Calculations on a-As₃₁Ga₂₉Se₄₀ with r2SCAN with HSE06's shift (remark: a learned potential made the glass) yield an index of refraction (n) for 1550 nm light of 2.928.